Calculated properties

Q: What does r²SCAN give for AcPtGeO6 (P312)?
A: The average Bader charge of Pt is 1.82 e, the average Bader charge of Ac is 2.43 e, the average Bader charge of Ge is 2.51 e and the average Bader charge of O is -1.13 e.

Task: estimate the r²SCAN result for CaFe4Sn6 (I-42m).
Answer: average Bader charge of Ca 1.36 e, average Bader charge of Fe -0.09 e and average Bader charge of Sn -0.17 e

Q: What does r²SCAN give for FeCoP6 (C2/m)?
A: The average Bader charge of Fe is 0.43 e, the average Bader charge of Co is 0.20 e and the average Bader charge of P is -0.11 e.

Q: What does r²SCAN give for RuP3O9 (P21/c, no. 14)?
A: The average Bader charge of Ru is 1.76 e, the average Bader charge of P is 3.89 e and the average Bader charge of O is -1.49 e.

Q: What does r²SCAN+rVV10 give for CsTmS2 (R-3m, no. 166)?
A: The average Bader charge of Cs is 0.78 e, the average Bader charge of Tm is 1.99 e and the average Bader charge of S is -1.39 e.

Task: estimate the r²SCAN+U result for Cs2TlUCl6 (Pmmn, no. 59).
Answer: average Bader charge of Cs 0.90 e, average Bader charge of Tl 0.77 e, average Bader charge of U 2.11 e and average Bader charge of Cl -0.78 e

Q: What does r²SCAN give for MnCu6Zn5 (Immm, no. 71)?
A: The average Bader charge of Mn is 0.64 e, the average Bader charge of Cu is -0.23 e and the average Bader charge of Zn is 0.15 e.

Q: What does r²SCAN+rVV10 give for NH4In(HPO3)2 (P63mc, no. 186)?
A: The average Bader charge of N is -1.15 e, the average Bader charge of H is 0.14 e, the average Bader charge of In is 2.14 e, the average Bader charge of P is 3.68 e and the average Bader charge of O is -1.53 e.

Task: estimate the r²SCAN result for La6CoIn2 (C2/m, no. 12).
Answer: average Bader charge of La 0.87 e, average Bader charge of Co -1.51 e and average Bader charge of In -1.86 e

Task: estimate the r²SCAN result for Ba5Ge2Si (I4/mcm, no. 140).
Answer: average Bader charge of Ba 1.09 e, average Bader charge of Ge -1.60 e and average Bader charge of Si -2.23 e

Q: What does r²SCAN give for LaRh2IrB (P4/mmm, no. 123)?
A: The average Bader charge of La is 1.53 e, the average Bader charge of Rh is -0.36 e, the average Bader charge of Ir is -0.72 e and the average Bader charge of B is -0.09 e.

Q: What does r²SCAN+U give for Fe4O5F3 (P-1, no. 2)?
A: The average Bader charge of Fe is 2.00 e, the average Bader charge of O is -1.13 e and the average Bader charge of F is -0.78 e.